| formula | symmetry | system | theory | remark | maximum zone-center phonon frequency (no LO-TO splitting) [1/cm] |
|---|---|---|---|---|---|
| bromoform (CHBr3) | P6_3 | pressure: 3 GPa | r2SCAN+D3(BJ) | without LO-TO splitting | 3172 |
| In2Al4As5Sb | P3m1 | - | PET-OMAD-S (machine-learned potential) | without LO-TO splitting | 359 |
| Ti7CoCu8 | Pmm2 | - | EAM (force field) | without LO-TO splitting | 303 |
| KNaTa2O6 | Amm2 | - | MACE-MPA-0 (machine-learned potential) | without LO-TO splitting | 857 |
| MnPd2Co3 | C2/m | - | PBEsol | without LO-TO splitting | 270 |
| MgLaYO4 | Aem2 | - | MACE-MPA-0 (machine-learned potential) | without LO-TO splitting | 636 |
| SrNb2S6 | P-31m | - | PBEsol | without LO-TO splitting | 376 |
| In2AgSb | P4/mmm | - | HSE06 | without LO-TO splitting | 105 |